Task: estimate the RPBE//rev-vdW-DF2 result for cyclo[CH2CH2CH2CHCH] adsorbed on Al-terminated Ni2Al3(10-11) (remark: the same calculation in rev-vdW-DF2 missed its lab check on binding energies).
Answer: adsorption free energy in the harmonic approximation at 200 °C and 10 Pa 0.54 eV, adsorption free energy in the harmonic approximation at 300 °C and 10 Pa 0.81 eV and adsorption free energy in the harmonic approximation at 400 °C and 10 Pa 1.08 eV